HSE06-D3(BJ)//r2SCAN+rVV10 run on hydroxylated (101) surface of α-cristobalite SiO₂, 4.9 OH nm⁻², all single silanols, reaction O-GaCl2* + H → O-GaCl* + HCl (ligand's removal by a hydrogen atom; following O-H* + GaCl3 → O-GaCl2* + HCl; the grafted Ga is bonded to one O and one OH of the surface), 1.63 nm² surface cell (remark: not checked against measurements) finished: adsorption energy before reaction (negative if bound) = -0.05 eV, reaction energy from separated reactants to separated products = 0.04 eV, reaction energy ΔE, separated reactants → adsorbed products (before desorption) = -0.37 eV, energy required to desorb the gaseous product = 0.41 eV
ωB97M-V//r2SCAN+rVV10 run on Cl-covered Ge(001)-2×1, reaction BH3(g) + Cl* → BH2* + HCl(g) (exchange with a surface group; the two bonds swap partners) at a surface Ge atom, 2.56 nm² surface cell (remark: not checked against measurements) finished: adsorption energy before reaction (negative if bound) = -0.47 eV, reaction energy from separated reactants to separated products = 0.37 eV
HSE06-D3(BJ)//r2SCAN+rVV10 run on Si(100)-(2×1) passivated with one Cl per dimer atom (two per dimer), etch step (*Si)2(*SiCl)SiCl + Cl(g) → (*Si)(*SiCl)SiCl2 + *Si• (Cl• breaking the Si-Si back bond), 1.18 nm² surface cell (remark: not checked against measurements; without the halogen atom's spin-orbit coupling) finished: adsorption energy before reaction (negative if bound) = -0.15 eV
RPBE//r2SCAN+rVV10 run on hydroxylated β-Ga₂O₃(010) surface (5.8 terminal OH nm⁻², 5.8 bridging OH nm⁻²), reaction O-SnBr3* + H2O → O-SnBr2(OH)* + HBr (co-reactant's ligand exchange; following O-H* + SnBr4 → O-SnBr3* + HBr; the grafted Sn is bonded to one O and two OH of the surface), 1.37 nm² surface cell (remark: not checked against measurements) finished: adsorption energy before reaction (negative if bound) = -0.15 eV, reaction energy from separated reactants to separated products = 0.61 eV, E_rxn at the most stable site found (separated products vs. separated reactants) = 0.37 eV
RPBE//r2SCAN+rVV10 run on fluorinated monoclinic ZrO2(-111), with 18.0 F per nm², etch step HCl(g) → Cl (on 1 Zr) + H (on 1 O), with the surface's Zr-F, Zr-F and Zr-F formed, and F-Zr, Zr-F and Zr-F parted (HCl splitting its H-Cl bond, starting over Zr and O), 1.33 nm² cell (remark: not checked against measurements; the surface is metastable, as it has a lower form) finished: reactant adsorption energy (negative if bound) = 0.29 eV, reaction energy ΔEr (product relative to isolated reactants) = 1.72 eV
r2SCAN+rVV10 run on fivefold-coordinated site on ScF₃(100), ligand transfer F* + HCOOH → HCOO* + HF, which hands HCOO to a top Sc atom (originally bonded to 5 F), 1.62 nm² surface cell (remark: not checked against measurements) finished: adsorption energy before reaction (negative if bound) = -1.82 eV, reaction energy before product desorption, relative to the separated reactants = -1.52 eV, reaction energy from the separated reactants to the separated products, in the surface's lowest form found = -0.75 eV
HSE06-D3(BJ)//r2SCAN+rVV10 run on zinc blende ZnS(110), unpassivated, etch step *ZnBr + HBr(g) → *ZnBr-Br + H (on 1 S), where Br is shared with Zn (HBr splitting its H-Br bond; once the site has reacted with 1 HBr), 1.22 nm² surface cell (remark: not checked against measurements) finished: adsorption energy before reaction (negative if bound) = -0.93 eV, ΔE from the separated reactants to the product = -0.65 eV
r2SCAN+rVV10 run on hydroxylated monoclinic HfO₂(-111) with 2.3 terminal and 2.3 bridging OH/nm², reaction O-H* + CoCp(CO)2 → O-Co(CO)2* + CpH (first ligand exchange), 1.31 nm² surface cell (remark: not checked against measurements) finished: adsorption energy before reaction (negative if bound) = -1.06 eV, reaction energy from separated reactants to separated products = 0.65 eV, E_rxn at the most stable site found (separated products vs. separated reactants) = 0.60 eV, reaction energy ΔE, separated reactants → adsorbed products (before desorption) = -0.05 eV, energy required to desorb the gaseous product = 0.70 eV
rev-vdW-DF2//r2SCAN+rVV10 run on bare GaAs (110) slab subjected to −3.0% in-plane strain, reaction PH3(g) → PH2* + H* (dissociative adsorption; PH2 goes to the Ga atom and H to the As atom) at two bonded surface atoms (bare Ga and bare As), 1.27 nm² surface cell (remark: not checked against measurements) finished: adsorption energy before reaction (negative if bound) = -0.63 eV, ΔE_rxn from the separated reactants to the product = -0.31 eV
rev-vdW-DF2//r2SCAN+rVV10 run on clean GaN(11-20) surface, reaction Mg(C5H5)2(g) → MgC5H5* + C5H5* (dissociative adsorption; MgC5H5 goes to the Ga atom and C5H5 to the N atom) at two top atoms that face each other across a trough (bare Ga and bare N), 1.14 nm² surface cell (remark: not checked against measurements) finished: adsorption energy before reaction (negative if bound) = -1.62 eV
rev-vdW-DF2//r2SCAN+rVV10 run on 2×1-reconstructed 3C-SiC(001) surface, otherwise fully H-terminated, reaction SiH3CH3(g) → SiH2CH3* + H* (dissociative adsorption) at the two atoms of one dimer (bare Si and bare Si), 1.52 nm² surface cell (remark: not checked against measurements) finished: adsorption energy before reaction (negative if bound) = -0.61 eV, ΔE_rxn from the separated reactants to the product = -2.84 eV
HSE06-D3(BJ)//r2SCAN+rVV10 run on Si₀.₅Ge₀.₅(100)-2×1 with one H saturating the dangling bond of each dimer atom, etch step (*Ge)(*Si)(*SiH)GeH + H2O(g) → (*Ge)(*SiH)GeH(OH) + *SiH (H2O breaking the Ge-Si back bond), Ge site, starting neighbours H 1.54 Å, Si 2.40 Å, Si 2.46 Å, Ge 2.44 Å, the 2.40 Å bond breaks, 1.22 nm² surface cell (remark: not checked against measurements; one random arrangement of the alloy) finished: reactant adsorption energy (negative if bound) = -0.23 eV, reaction energy ΔEr (product relative to isolated reactants) = 0.75 eV
HSE06-D3(BJ)//r2SCAN+rVV10 run on rutile SnO₂(110) fluorinated to a coverage of 9.3 F atoms/nm², ligand transfer F* + TiCl4 → Cl* + TiFCl3, which hands Cl to a top Sn atom (originally bonded to 5 O and 1 F), 1.29 nm² surface cell (remark: not checked against measurements; sensitive to the slab's thickness) finished: adsorption energy before reaction (negative if bound) = -0.56 eV, reaction energy from the separated reactants to the separated products = -0.52 eV, reaction energy before product desorption, relative to the separated reactants = -1.07 eV, E_des(product) = 0.55 eV
rev-vdW-DF2//r2SCAN+rVV10 run on β-Si3N4(0001) with 6.0 NH2 and 6.0 NH per nm², etch step (*N)2(*NH)Sn(NH2) + HF(g) → (*N)2(*NH)SnF + NH3(g) (HF replacing NH2; Sn in place of the reacting Si atom), 1.50 nm² cell (remark: not checked against measurements) finished: reactant adsorption energy (negative if bound) = -0.85 eV, reaction energy from separated reactants to separated products = -0.62 eV, energy of the adsorbed products relative to the separated reactants = -0.83 eV, E_des of the gaseous product = 0.21 eV
r2SCAN+rVV10 run on MgF2(110), ligand transfer F* + HCOOH → HCOO* + HF, which hands HCOO to a top Mg atom (originally bonded to 5 F), 1.58 nm² cell (remark: not checked against measurements) finished: adsorption energy before reaction (negative if bound) = -1.57 eV, reaction energy from the separated reactants to the separated products = -0.38 eV, reaction energy before product desorption, relative to the separated reactants = -1.68 eV, E_des(product) = 1.29 eV
HSE06-D3(BJ)//r2SCAN+rVV10 run on diamond (110) face with all other surface sites capped by H atoms, reaction SiH2(g) → SiH2* (addition to dangling bonds; the Si atom bridges the two sites) at two bonded surface atoms (bare C and bare C), 1.07 nm² surface cell (remark: not checked against measurements; a structure isn't fully relaxed; one of the step's bonds has already formed) finished: adsorption energy before reaction (negative if bound) = -2.33 eV